{"formula": "Cd3Hg2STe4", "sg": "R3m", "case": "(11-20) surface, 4.5 Å film", "xc": "EV93", "electron affinity [eV]": 3.1}
{"formula": "Ge2Bi2S5", "sg": "P-3m1", "case": "sheet, 2 layers", "xc": "rVV10", "electron affinity [eV]": 5.3}
{"formula": "tin zinc telluride SnZnTe2", "sg": "P63mc", "case": "sheet, 1 layer", "xc": "HISS", "remark": "doubtful", "electron affinity [eV]": 4.8}
{"formula": "SrHSBr", "sg": "P63mc", "case": "(11-20) face, 4.7 Å film", "xc": "HSE12s", "electron affinity [eV]": 2.4}
{"formula": "yttrium tantalum oxide YTaO4", "sg": "Pmn21", "case": "(110) face, 9.7 Å film", "xc": "TASK", "remark": "doubtful: the cells may differ in a second way, such as a distortion that only some of them made, so their differences needn't come from the stated change", "electron affinity [eV]": 1.5}
{"formula": "IrSbAs", "sg": "P21/c", "case": "(100) face, 11.6 Å film", "xc": "r2SCAN+D3(BJ)-ATM", "electron affinity [eV]": 4.9}
{"formula": "BaCdS2", "sg": "Pnma", "case": "(001) surface, 20.7 Å film", "xc": "HISS", "electron affinity [eV]": 4.0}
{"formula": "Ga2TeSe", "sg": "P3m1", "case": "sheet, 2 layers", "xc": "rev-vdW-DF2", "remark": "doubtful", "electron affinity [eV]": 4.2}